First-principles data

| Formula | Case | Method | Remark | Free-surface segregation energy from a substitutional site in bulk Mo (negative if bound) (solute left where the cleavage finds it) [eV] |
|---|---|---|---|---|
| Mo(La) Σ3 (112)/[1-10] symmetric tilt grain boundary, bcc Mo host with La at the boundary | one solute atom per 0.73 nm² | r2SCAN | not checked against measurements | -4.86 |